First-principles data

Within PBE, ZrSi₅C₄Ge₂ [#25] is found to have an average volume per atom of 14.6 A^3/atom.
Within SevenNet-l3i5 (machine-learned potential), ZrNiP [P-62m] is found to have a C44 of 75.11 GPa, a Poisson's ratio (Hill) of 0.378, a polycrystalline longitudinal sound velocity of 5.870 km s⁻¹, an aggregate shear-wave velocity VS of 2.603 km s⁻¹ and a ΘD (elastic) of 358.9 K.